At the level of a mean-field microkinetic model on rev-vdW-DF2 (worse than guessing on published processes), thermal ALD, film: Ni2Al3, starting surface: Ni2Al3(10-11), Al-terminated, pulse sequence: Ni(PF3)4, Al(CH3)3 (doses: 10 Pa for 2 s then 100 Pa for 10 s, with 5 s purges) (remark: this model missed its lab check; saturation is unsure, as dense layers rebuild the surface; no growth of Ni2Al3; that may be false, as this functional puts deposition too far uphill) shows a net Al gain per ALD cycle at a substrate temperature of 100 °C of 0.00 atoms/nm² and a net Ni gain per ALD cycle at a substrate temperature of 100 °C of 0.00 atoms/nm².
According to a mean-field microkinetic model on rev-vdW-DF2 (worse than guessing on published processes), thermal ALD of CoAl on Al/Co-terminated CoAl(110) from CoCp(CO)2, then AlI3, then H2 (doses: 10 Pa for 2 s then 100 Pa for 10 s then 100 Pa for 10 s, with 5 s purges) (remark: this model missed its lab check; the model has no sink for the precursor's carbon, so any that stays limits growth; no growth of CoAl, with solid Al2O3 favoured; that may be false, as this functional puts deposition too far uphill) has a net Al gain per ALD cycle at a substrate temperature of 100 °C of 0.00 atoms/nm² and a net Co gain per ALD cycle at a substrate temperature of 100 °C of 0.0094 atoms/nm².